DFT results

Nb14WZn (P4/mmm), neutral Nb-site vacancy (V_Nb) (site 4 of 5), supercell size: 32 atoms
functional: HSE06 hybrid DFT
DOS within ~0.4 eV of EF: 0.905 states/eV per atom